Computed values

When MoFeCl6 [P-62m] is calculated with derived from the RPA on the spins' coupling (on r2SCAN+U's orbitals), the lead of the best antiparallel order over parallel spins by the RPA is 137 meV per magnetic atom.